Computed values

crystal; space group; functional; energy of mixing ΔE_mix (reference states: In3Ga5As8 and Al3Ga5As8, both in space group Cm) [meV/atom]
aluminum indium gallium arsenide AlIn2Ga5As8; #8; GGA-PBE; 5.530